Formula; System; Theory; Remark; Mean effective coordination number of Lu; Mean bond length of Lu [Å]; Mean Bader charge of Lu [e]; Shortest distance from Lu to Lu [Å]; Shortest distance from Lu to O vacancy [Å]; Mean change in the bond vectors far from the dopants [Å]
freestanding HfO2 membrane with (100) faces and 6 cation layers, derived from the polar oIII polymorph (Pca2_1); Lu-doped in the second cation plane, 2 Hf replaced and 1 O removed per 1×2 cell of 51 Å², no adsorbates, polar axis c; r²SCAN+rVV10; not checked against measurements; 5.7; 2.171; 2.10; 3.69; 2.06; 0.02